Simulation summary

optB88-vdW//r2SCAN+rVV10 predicts that MoCl5 adsorbed on a full inhibitor layer of pyridine (bound by pyridine → C5H4N* + ½ H2; 4.7 per nm²), less one molecule per cell, on clean (111) surface of copper (slab cell with a surface area of 1.48 nm²) (remark: not checked against measurements) has a molecular ΔE_ads (negative for binding) of -2.91 eV. r²SCAN predicts that diffusion of the Sc vacancy along the metastable form of the coincidence interface of Al3Sc(111) with N-terminated wurtzite AlN(000-1) (matched at 4:13 surface cells, rotated by 13.9°, AlN strained by 3.2% and 3.2%) (remark: this method missed its lab check; an idealized interface; the clean interface may be only metastable) has a ΔEm ([10-1]) of 2.24 eV, a ΔEm ([-12-1]) of 2.61 eV, an excess migration barrier over bulk for the easiest direction of -1.64 eV and a migration barrier in the easiest direction minus the bulk's, plus the segregation energy of -2.88 eV.